compound & symmetry & case & functional & remark & surface energy [J/m^2] \\
\hline
BeCdSe2 & Pmn21 & (100) surface, 5.8 Å film & hybrid DFT (HSE06) & - & 0.34 \\
TaCo$_{3}$(100) surface & I4/mmm, No. 139 & 9.0 Å thin film & DFT (r2SCAN) & doubtful & 2.38 \\
Sr$_{2}$AgZn(110) surface & P4/mmm, No. 123 & 8.2 Å thin film & r2SCAN+SOC & - & 0.59 \\
Pb$_{2}$SnS$_{2}$Te(11$\bar{2}$0) surface & P$\bar{3}$m1, No. 164 & 6.4 Å thin film & PET-MAD-S 1.6 (machine-learned potential) & - & 0.50 \\
InGaNAs(11$\bar{2}$0) surface & R3m, No. 160 & 3.7 Å thin film & r2SCAN+D3(BJ) & - & 0.40 \\
ScRh$_{6}$Ga$_{5}$(010) surface & Cmmm, No. 65 & 19.2 Å thin film & r2SCAN+SOC & - & 1.52 \\
WMoPd4 & P4/mmm & (101) surface, 10.6 Å film & DFT (PBEsol) & - & 2.40 \\
ScRuNiSi2 & I-4m2 & (100) surface, 7.7 Å film & HSE12s & doubtful: it includes the strain energy of another functional's geometry & 2.29 \\
Ca2Zn2SiGe & P-6m2 & (11-20) surface, 6.3 Å film & PET-OMAD-S (machine-learned potential) & - & 1.20 \\
Hf$_{4}$InC$_{2}$Sb(11$\bar{2}$0) surface & P$\bar{6}$m2, No. 187 & 8.3 Å thin film & PET-OMat-S (machine-learned potential) & - & 1.84 \\
Pd$_{6}$AuSb$_{2}$(010) surface & C2/m, No. 12 & 4.1 Å thin film & PET-OMat-S (machine-learned potential) & - & 1.03 \\
AuGaS2 & Cc & (010) surface, 4.2 Å film & DFT (PBEsol) & - & 0.01 \\
RhAsP(001) surface & P2$_{1}$/c, No. 14 & 5.5 Å thin film & DFT (r2SCAN) & - & 1.23 \\
BaGeP$_{2}$(110) surface & I$\bar{4}$2d, No. 122 & 20.3 Å thin film & HISS & doubtful: it includes the strain energy of another functional's geometry & 0.50 \\
MgScRhZn & F-43m & (110) surface, 6.8 Å film & DFT (r2SCAN) & - & 1.31 \\
Cs$_{3}$AgF$_{4}$(100) surface & Immm, No. 71 & 8.1 Å thin film & SevenNet-0 (machine-learned potential) & - & 0.19 \\